{"formula": "ZrTi6Sb6", "sg": "P6/mmm", "xc": "r²SCAN", "mean ε2 over 800–2500 nm (interband only, no Drude term)": 35}
{"formula": "MgRh2As", "sg": "P4/mmm", "xc": "r²SCAN", "optical absorption per unit volume of a small spherical particle in water between 400 and 700 nm [μm²/μm³]": 14, "optical absorption per unit volume of a small spherical particle in water between 700 and 1350 nm [μm²/μm³]": 5.8}
{"formula": "KNp2S4", "sg": "P2/m", "xc": "r2SCAN+rVV10", "N(E_F) with SOC [per eV per atom]": 0.22}
{"formula": "Ru2ZnSn", "sg": "Fm-3m", "xc": "r²SCAN", "⟨q_Bader⟩(Ru) [e]": -0.54, "⟨q_Bader⟩(Zn) [e]": 0.43, "⟨q_Bader⟩(Sn) [e]": 0.65}
{"formula": "MnRhGa", "sg": "P6_3/mmc", "xc": "r²SCAN", "number of electrons in occupied 3d states per Mn atom": 5.5, "band center ε_3d − E_F of occupied Mn states [eV]": -2.87, "number of electrons in occupied 4d states per Rh atom": 8.5, "band center ε_4d − E_F of occupied Rh states [eV]": -2.68, "number of electrons in occupied 4s states per Ga atom": 1.2, "band center ε_4s − E_F of occupied Ga states [eV]": -7.34}
{"formula": "Cs2AgRuCl6", "sg": "Fm-3m", "xc": "r2SCAN+rVV10 shifted to the HSE06 gap", "n_∞": 2.03, "ε_∞": 4.10, "refractive index n (λ = 589 nm)": 2.21, "direct absorption edge (α = 1 μm⁻¹) [eV]": 2.10, "calculated absorption onset energy minus bandgap [eV]": 0.00, "direct absorption edge (α = 10 μm⁻¹) [eV]": 4.16}
{"formula": "Y2IrIn8", "sg": "P4/mmm", "xc": "r²SCAN", "mean Y Bader volume [Å³]": 17.1, "mean Ir Bader volume [Å³]": 24.6, "mean In Bader volume [Å³]": 25.0}
{"formula": "Ti2SiSb3", "sg": "P-4m2", "xc": "r²SCAN", "mean ε2 over 800–2500 nm (interband only, no Drude term)": 18}